Calculated properties

With r²SCAN on HSE06 geometries, we obtain for N on O's site next to Y on Ge's site in α-quartz GeO2 (P3121) (charge 0, spin 1, about C1 symmetry, nucleus: O with 1 Ge at 1.71 Å and 1 Y at 2.09 Å, 2.82 Å from the atom with the most spin) (remark: in a test radical the isotropic part was over 25% off the all-electron value) a ¹⁷O isotropic hyperfine coupling constant of -8.84 MHz and an A<sub>dip</sub>(¹⁷O) (A∥ = A<sub>iso</sub> + 2A_dip) of -3.55 MHz.

Calculations on Hg on In's site in bixbyite In2O3 (Ia-3) (charge 0, spin 1/2, on the In site with 6 O at a mean 2.19 Å, about C2 symmetry, nucleus: O with 1 Hg at 2.13 Å and 3 In at 2.19 to 2.23 Å, with the most spin, mean of 2 alike) with DD-PBE0 on HSE06 geometries yield a ¹⁷O isotropic hyperfine coupling constant of -43.4 MHz, an A<sub>dip</sub>(¹⁷O) (A∥ = A<sub>iso</sub> + 2A_dip) of -35.3 MHz, an eQV_zz/h at the ¹⁷O nucleus of -5.46 MHz and a Voronoi spin population of the atom of 0.208 electrons.

With PBEsol on HSE06 geometries, we obtain for the complex formed by a S dopant on an O site and a Zr dopant on a Hf site (S<sub>O</sub>–Zr<sub>Hf</sub>) in monoclinic HfO<sub>2</sub> (charge +1, spin 1/2, on the O site with 3 Hf at a mean 2.08 Å, about C1 symmetry, nucleus: O with 3 Hf at 2.06 to 2.23 Å and 1 S at 2.35 Å, 2.35 Å from the atom with the most spin) (remark: this charge is never the stable one) a ¹⁷O isotropic hyperfine coupling constant of -34.7 MHz, an A<sub>dip</sub>(¹⁷O) (A∥ = A<sub>iso</sub> + 2A_dip) of -40.1 MHz, an eQV_zz/h at the ¹⁷O nucleus of -2.85 MHz and a Voronoi spin population of the atom of 0.252 electrons.

With PBEsol on HSE06 geometries, we obtain for the complex formed by a N dopant on an O site and a Si dopant on a Zr site (N<sub>O</sub>–Si<sub>Zr</sub>) in monoclinic ZrO<sub>2</sub> (charge 0, spin 1/2, on the O site with 4 Zr at a mean 2.21 Å, about C1 symmetry, nucleus: O with 3 Zr at 2.04 to 2.12 Å, 2.64 Å from the atom with the most spin) (remark: this charge is never the stable one) a ¹⁷O isotropic hyperfine coupling constant of -3.60 MHz, an A<sub>dip</sub>(¹⁷O) (A∥ = A<sub>iso</sub> + 2A_dip) of -2.50 MHz, an eQV_zz/h at the ¹⁷O nucleus of -1.19 MHz and a Voronoi spin population of the atom of 0.015 electrons.

With HSE, we obtain for the complex formed by a Ca dopant on an Al site and H in an interstitial position (Ca<sub>Al</sub>–H<sub>i</sub>) in alpha-Al<sub>2</sub>O<sub>3</sub> (charge +2, spin 1, about C1 symmetry, nucleus: O with 3 Al at 1.87 to 1.97 Å, 1 O at 2.14 Å and 1 Ca at 2.16 Å, 5.79 Å from the atom with the most spin) a ¹⁷O isotropic hyperfine coupling constant of -33.1 MHz, an A<sub>dip</sub>(¹⁷O) (A∥ = A<sub>iso</sub> + 2A_dip) of -37.7 MHz, an eQV_zz/h at the ¹⁷O nucleus of -7.20 MHz, an EFG asymmetry (V<sub>xx</sub> − V<sub>yy</sub>)/V<sub>zz</sub> of 0.26, a Voronoi spin population of the atom of 0.454 electrons and a spin-up minus spin-down s occupation in the atom's PAW sphere of 0.011 electrons.

Calculations on the complex formed by a N dopant on an O site and an Y dopant on a Zr site (N<sub>O</sub>–Y<sub>Zr</sub>) in zircon (ZrSiO<sub>4</sub>) (charge 0, spin 1, about Cs symmetry, nucleus: O with 1 Si at 1.62 Å, 1 Zr at 2.20 Å and 1 Y at 2.27 Å, 2.7 Å from the atom with the most spin) with r²SCAN on HSE06 geometries (remark: in a test radical the isotropic part was over 25% off the all-electron value) yield a ¹⁷O isotropic hyperfine coupling constant of -4.85 MHz and an A<sub>dip</sub>(¹⁷O) (A∥ = A<sub>iso</sub> + 2A_dip) of -1.70 MHz.

Calculations on the complex formed by a F dopant on an O site and a Mg vacancy (F<sub>O</sub>–V<sub>Mg</sub>) in MgO (charge 0, spin 1/2, about C4v symmetry, nucleus: O with 5 Mg at 2.01 to 2.06 Å, 3.06 Å from the atom with the most spin, mean of 4 alike) with PBEsol on HSE06 geometries (remark: HSE06, which gave the structure, may spread the hole too far) yield a ¹⁷O isotropic hyperfine coupling constant of -1.45 MHz, an A<sub>dip</sub>(¹⁷O) (A∥ = A<sub>iso</sub> + 2A_dip) of -7.17 MHz, an eQV_zz/h at the ¹⁷O nucleus of 1.08 MHz and a Voronoi spin population of the atom of 0.046 electrons.

Calculations on Ti on Hf's site in HfSiO4 (I41/amd) (charge -1, spin 1/2, about D2d symmetry, nucleus: O with 1 Si at 1.63 Å and 2 Hf at 2.11 to 2.25 Å, 4.35 Å from the atom with the most spin, mean of 8 alike) with DD-PBE0 on HSE06 geometries yield a ¹⁷O isotropic hyperfine coupling constant of -0.30 MHz, an A<sub>dip</sub>(¹⁷O) (A∥ = A<sub>iso</sub> + 2A_dip) of -0.16 MHz and a Voronoi spin population of the atom of 0.000 electrons.

Calculations on the complex formed by a Nb dopant on a Sn site and a Zn dopant on a Sn site (Nb<sub>Sn</sub>–Zn<sub>Sn</sub>) in tetragonal rutile SnO<sub>2</sub> (charge +1, spin 1, about C1 symmetry, nucleus: O with 2 Sn at 2.15 to 2.17 Å and 1 Zn at 2.32 Å, with the most spin) with DD-PBE0 on HSE06 geometries yield a ¹⁷O isotropic hyperfine coupling constant of -25.0 MHz, an A<sub>dip</sub>(¹⁷O) (A∥ = A<sub>iso</sub> + 2A_dip) of -67.2 MHz, an eQV_zz/h at the ¹⁷O nucleus of -14.2 MHz and a Voronoi spin population of the atom of 0.930 electrons.

Calculations on Si on La's site next to a vacancy of O in hexagonal La2O3 (P-3m1) (charge +2, spin 1/2, on the O site with 6 La at a mean 2.73 Å, about Cs symmetry, nucleus: O with 4 La at 2.35 to 2.45 Å, 2.35 Å from the atom with the most spin) with PBEsol on HSE06 geometries yield a ¹⁷O isotropic hyperfine coupling constant of -6.73 MHz, an A<sub>dip</sub>(¹⁷O) (A∥ = A<sub>iso</sub> + 2A_dip) of -0.80 MHz, an eQV_zz/h at the ¹⁷O nucleus of -0.76 MHz and a Voronoi spin population of the atom of 0.008 electrons.

With r²SCAN on HSE06 geometries, we obtain for the complex formed by a F dopant on an O site and a W dopant on a Hf site (F<sub>O</sub>–W<sub>Hf</sub>) in ordered Hf<sub>0.5</sub>Zr<sub>0.5</sub>O<sub>2</sub> (Pc) (polar orthorhombic phase, Hf and Zr in alternate (001) planes, charge +1, spin 1, on the O site with 2 Hf and 1 Zr at a mean 2.11 Å, about C1 symmetry, nucleus: O with 1 W at 2.06 Å, 1 Hf at 2.15 Å and 2 Zr at 2.18 to 2.29 Å, 2.06 Å from the atom with the most spin) (remark: in a test radical the isotropic part was over 25% off the all-electron value) a ¹⁷O isotropic hyperfine coupling constant of -2.68 MHz and an A<sub>dip</sub>(¹⁷O) (A∥ = A<sub>iso</sub> + 2A_dip) of -2.51 MHz.

With PBEsol on HSE06 geometries, we obtain for S on O's site in β-Ga2O3 (C2/m) (charge +1, spin 1/2, on the O site with 3 Ga at a mean 1.91 Å, about C1 symmetry, nucleus: O with 3 Ga at 1.85 to 1.92 Å, 3.24 Å from the atom with the most spin) (remark: this charge is never the stable one) a ¹⁷O isotropic hyperfine coupling constant of -8.69 MHz, an A<sub>dip</sub>(¹⁷O) (A∥ = A<sub>iso</sub> + 2A_dip) of -5.40 MHz, an eQV_zz/h at the ¹⁷O nucleus of 6.72 MHz and a Voronoi spin population of the atom of 0.035 electrons.

With PBEsol on HSE06 geometries, we obtain for the complex formed by a S dopant on an O site and Cu in an interstitial position (S<sub>O</sub>–Cu<sub>i</sub>) in alpha-quartz SiO<sub>2</sub> (charge 0, spin 1/2, about C1 symmetry, nucleus: O with 2 Si at 1.61 to 1.63 Å, 3.4 Å from the atom with the most spin) (remark: this charge is never the stable one) a ¹⁷O isotropic hyperfine coupling constant of -10.0 MHz, an A<sub>dip</sub>(¹⁷O) (A∥ = A<sub>iso</sub> + 2A_dip) of -2.33 MHz, an eQV_zz/h at the ¹⁷O nucleus of -5.03 MHz and a Voronoi spin population of the atom of 0.016 electrons.

Calculations on F on O's site next to Mg on Ti's site in tetragonal SrTiO3 (I4/mcm) (charge 0, spin 1/2, on the O site with 4 Sr and 2 Ti at a mean 2.49 Å, about C1 symmetry, nucleus: O with 1 Ti at 2.02 Å, 1 Mg at 2.04 Å and 3 Sr at 2.72 to 2.83 Å, with the most spin) with DD-PBE0 on HSE06 geometries (remark: this charge is never the stable one; some of the distortion may be the host's own) yield a ¹⁷O isotropic hyperfine coupling constant of -31.3 MHz, an A<sub>dip</sub>(¹⁷O) (A∥ = A<sub>iso</sub> + 2A_dip) of -100 MHz, an eQV_zz/h at the ¹⁷O nucleus of -12.2 MHz and a Voronoi spin population of the atom of 0.669 electrons.

With DD-PBE0 on HSE06 geometries, we obtain for a Te dopant on an O site (Te<sub>O</sub>) in ZnO (charge +1, spin 1/2, about C1 symmetry, nucleus: O with 4 Zn at 1.95 to 1.99 Å, 3.42 Å from the atom with the most spin) a ¹⁷O isotropic hyperfine coupling constant of -11.6 MHz, an A<sub>dip</sub>(¹⁷O) (A∥ = A<sub>iso</sub> + 2A_dip) of -5.82 MHz, an eQV_zz/h at the ¹⁷O nucleus of -1.07 MHz and a Voronoi spin population of the atom of 0.036 electrons.